| Crystal | Symmetry | Functional | Result |
|---|---|---|---|
| Ba₆SnS₈ | Fm3̄m, No. 225 | HSE06 | calculated bandgap 1.91 eV |
| SrOsRuO₆ | P312, No. 149 | SOGGA11 | bulk modulus K 82 GPa |
| Mg₂AgInS₄ | Cm, No. 8 | SCAN0 | calculated bandgap 2.60 eV |
| Pb₄MgS₄Se | R3̄m, No. 166 | PBEsol | D_calc 7.169 g/cc; average nearest-neighbor distance ⟨d_NN⟩ 2.874 Å; lattice parameter a 4.092 Å; c lattice constant 50.80 Å; mean Mg-site bond distance (CN = 6) 2.714 Å |